Computed values

Formula  Space group  Functional  Mean separation ⟨d⟩ between bromine and its 16 closest neighbors [Å]  Mean separation ⟨d⟩ between iodine and its 16 closest neighbors [Å]
ordered LaCN2I0.5Br0.5  Pm  DFT-r2SCAN  3.450  3.460